Calculated properties

| Compound | Space group | Method | Result |
|---|---|---|---|
| InCa2 | I4/mmm | r²SCAN | basal-plane ρλ 17.21 10⁻¹⁶ Ω m²; (ρλ)_c 13.48 10⁻¹⁶ Ω m² |
| Au3Ti | I4/mmm | GGA-PBEsol | basal-plane ρλ 9.987 10⁻¹⁶ Ω m²; (ρλ)_c 14.01 10⁻¹⁶ Ω m² |
| AgLaSb | P-6m2 | r²SCAN | basal-plane ρλ 19.58 10⁻¹⁶ Ω m²; (ρλ)_c 17.05 10⁻¹⁶ Ω m² |
| CuRu2Mo | P4/mmm | r²SCAN | basal-plane ρλ 9.586 10⁻¹⁶ Ω m²; (ρλ)_c 25.55 10⁻¹⁶ Ω m² |
| Ag2MgBa3 | P4/mmm | GGA-PBEsol | basal-plane ρλ 17.87 10⁻¹⁶ Ω m²; (ρλ)_c 16.87 10⁻¹⁶ Ω m²; Voigt-Reuss-Hill Poisson ratio ν_VRH 0.264; speed of sound (longitudinal, polycrystalline) 2.803 km s⁻¹; isotropic aggregate VS 1.587 km s⁻¹; elastic Debye temperature θD 161.8 K |
| NiRh2YB | P4/mmm | GGA-PBEsol | basal-plane ρλ 68.28 10⁻¹⁶ Ω m²; (ρλ)_c 130.5 10⁻¹⁶ Ω m²; Voigt-Reuss-Hill Poisson ratio ν_VRH 0.304; speed of sound (longitudinal, polycrystalline) 5.872 km s⁻¹; isotropic aggregate VS 3.115 km s⁻¹; elastic Debye temperature θD 433.7 K |
| Al3NiIrRu | P4mm | GGA-PBEsol | basal-plane ρλ 12.45 10⁻¹⁶ Ω m²; (ρλ)_c 26.12 10⁻¹⁶ Ω m²; Voigt-Reuss-Hill Poisson ratio ν_VRH 0.263; speed of sound (longitudinal, polycrystalline) 6.274 km s⁻¹; isotropic aggregate VS 3.560 km s⁻¹; elastic Debye temperature θD 504.1 K |
| RhW | P4/mmm | r²SCAN | basal-plane ρλ 7.461 10⁻¹⁶ Ω m²; (ρλ)_c 8.687 10⁻¹⁶ Ω m² |
| TiCoAgCu | P4mm | r²SCAN | basal-plane ρλ 10.68 10⁻¹⁶ Ω m²; (ρλ)_c 11.51 10⁻¹⁶ Ω m² |
| InTi2N | R3m | r²SCAN | basal-plane ρλ 14.76 10⁻¹⁶ Ω m²; (ρλ)_c 19.59 10⁻¹⁶ Ω m²; relative total energy (P63/mmc phase taken as zero) 25.05 meV/atom |
| RhZr2Mg | P4mm | r²SCAN | basal-plane ρλ 18.58 10⁻¹⁶ Ω m²; (ρλ)_c 25.20 10⁻¹⁶ Ω m² |
| In2SbTe | P4/mmm | GGA-PBEsol | basal-plane ρλ 13.91 10⁻¹⁶ Ω m²; (ρλ)_c 17.29 10⁻¹⁶ Ω m² |